Simulation summary

| Compound | Space group | System | Method | Remark | Result |
|---|---|---|---|---|---|
| Sn3CuO4 | R3m, No. 160 | at a pressure of 1 GPa | rev-vdW-DF2 | - | max. atomic spin moment ms 0.408 μ_B |
| TaNiAs | Pnma, No. 62 | - | GGA-PBE | - | max. atomic spin moment ms 0.000 μ_B |
| LaMnBiO | P4/nmm, No. 129 | at a pressure of 4 GPa | optB88-vdW+U | - | max. atomic spin moment ms 4.310 μ_B |
| RbNa2MnF5 | P4/mbm, No. 127 | - | r²SCAN | - | max. atomic spin moment ms 4.530 μ_B |
| FeNiCl4 | C2/m, No. 12 | uniaxially strained by -0.8% along [010] | rev-vdW-DF2 | - | max. atomic spin moment ms 3.540 μ_B; energy relative to the unstrained structure 0.388 meV/atom; uniaxial normal stress (compression negative) -0.576 GPa |
| CrVO3 | R32, No. 155 | biaxially strained by +2% in the (0001) plane | PBE+U | doubtful: the run may have ended in a false, metastable or unconverged electronic or spin state | max. atomic spin moment ms 2.831 μ_B |
| MnGeS2 | C2/m, No. 12 | - | TPSS | - | max. atomic spin moment ms 4.215 μ_B |
| CaFeBO4 | Ccc2 | - | PBE+U | - | max. atomic spin moment ms 4.180 μ_B |
| LiPdCrF6 | P-31c, No. 163 | - | PBE+U | - | max. atomic spin moment ms 2.860 μ_B |
| AgCrSSe | R3m, No. 160 | - | revPBE | - | max. atomic spin moment ms 2.808 μ_B |
| H2InFeO4 | Pm, No. 6 | - | PBE+U | - | max. atomic spin moment ms 4.177 μ_B |
| Mn4SeTe3 | P4mm, No. 99 | biaxially strained by -1% in the (001) plane | GGA-PBE | - | max. atomic spin moment ms 3.551 μ_B |
| K2CuCl4 | P4/mmm, No. 123 | - | optB88-vdW | not the ground state | max. atomic spin moment ms 0.435 μ_B |
| chromium(II) bromide | C2/m, No. 12 | at a pressure of 3 GPa | r2SCAN+rVV10 | not the ground state | max. atomic spin moment ms 3.551 μ_B |
| AgCuCoSn | F-43m, No. 216 | at a pressure of 2.5 GPa | GGA-PBEsol | doubtful | max. atomic spin moment ms 0.543 μ_B |
| Ag6MnO4 | P63mc, No. 186 | with the lattice vectors of Na6MnO4 | r²SCAN | - | max. atomic spin moment ms 1.831 μ_B |